Task: estimate the HISS result for O on C's site next to a vacancy of C in C [Fd-3m] (net spin 3 μB at charge -1 and 2 μB at charge -2) (remark: the spin is unsure).
Answer: total mass-weighted distortion ΔQ (-1/-2) 0.73 amu^½ Å and maximum atomic displacement between charge states -1 and -2 0.17 Å

Task: estimate the HSE06 result for the complex formed by Si substituting for Al and a H interstitial (Si_Al–Hᵢ) in sapphire (alumina) (net spin 1 μB at charge +1 and 0 μB at charge 0, in a metastable form at charge +1) (remark: one charge is never the lowest (negative U)).
Answer: total mass-weighted distortion ΔQ (+1/0) 1.80 amu^½ Å and maximum atomic displacement between charge states +1 and 0 0.48 Å

Q: What does HSE06 give for the complex formed by As substituting for Si and C substituting for O (As_Si–C_O) in alpha-quartz silica [P3₂21] (net spin 1 μB at charge +2 and 0 μB at charge +1) (remark: it has rearranged away from the named sites; the same atoms are lower as another defect)?
A: The total mass-weighted distortion ΔQ (+2/+1) is 2.81 amu^½ Å and the maximum atomic displacement between charge states +2 and +1 is 0.21 Å.

Task: estimate the DD-r2SCAN result for the complex formed by a substitutional As dopant and a substitutional As dopant (As_Si–As_Si) in diamond cubic silicon (net spin 1 μB at charge +1 and 0 μB at charge 0) (remark: it has rearranged away from the named sites; the pair isn't bound at some charges).
Answer: total mass-weighted distortion ΔQ (+1/0) 7.67 amu^½ Å and maximum atomic displacement between charge states +1 and 0 0.83 Å